Computed values

compound, system, method, remark, "r‡(Cl-Cl), bond cleaved in the reaction [angstrom]", lower bound on the barrier's imaginary frequency along the reaction coordinate at the transition state [cm^-1]
bare m-HfO2(001) surface, "etch step Cl2(g) → Cl (on 1 Hf and 1 O) + Cl (on 2 Hf) (Cl2 breaking its Cl-Cl bond), 1.06 nm² cell", r²SCAN+rVV10, "the saddle covers only a later part of the step; the saddle may be that of another motion; the surface is metastable, as it has a lower form", 3.21, 71